First-principles data

β-Si3N4 [P63/m], interstitial Ir, charge 0, spin 1/2, about C1 symmetry, nucleus: N with 3 Si at 1.73 to 1.74 Å, 3.18 Å from the atom with the most spin / DD-PBE0 on HSE06 geometries / ¹⁴N Fermi contact hyperfine constant 1.90 MHz / ¹⁴N dipolar HFCC A_dip (A∥ = A_iso + 2A_dip) 0.61 MHz / ¹⁴N NQCC -2.35 MHz / spin density integrated over the atom's Voronoi cell 0.013 electrons
hexagonal BN, complex formed by B-site Mg and a B-on-N antisite defect, at the measured lattice, charge 0, spin 1/2, about C1 symmetry, nucleus: N with 3 B at 1.44 to 1.45 Å, 3.15 Å from the atom with the most spin, mean of 2 alike / r2SCAN on HSE06 geometries (remark: in a test radical the isotropic part was over 25% off the all-electron value) / ¹⁴N Fermi contact hyperfine constant 4.23 MHz / ¹⁴N dipolar HFCC A_dip (A∥ = A_iso + 2A_dip) 1.29 MHz
wurtzite AlN [P63mc], Ca on Al's site next to Ge on Al's site, charge -1, spin 1/2, about C1 symmetry, nucleus: N with 3 Al at 1.87 to 1.89 Å and 1 Ge at 2.01 Å, 2.01 Å from the atom with the most spin / PBEsol on HSE06 geometries (remark: this charge is never the stable one) / ¹⁴N Fermi contact hyperfine constant 64.7 MHz / ¹⁴N dipolar HFCC A_dip (A∥ = A_iso + 2A_dip) 4.48 MHz / ¹⁴N NQCC 1.54 MHz / spin density integrated over the atom's Voronoi cell 0.113 electrons
wurtzite GaN, Ga-site Os, charge +2, spin 1/2, about Cs symmetry, nucleus: N with 1 Os at 1.96 Å and 3 Ga at 2.01 to 2.03 Å, 1.96 Å from the atom with the most spin / DD-PBE0 on HSE06 geometries / ¹⁴N Fermi contact hyperfine constant 0.14 MHz / ¹⁴N dipolar HFCC A_dip (A∥ = A_iso + 2A_dip) 3.60 MHz / ¹⁴N NQCC 1.63 MHz / spin density integrated over the atom's Voronoi cell 0.057 electrons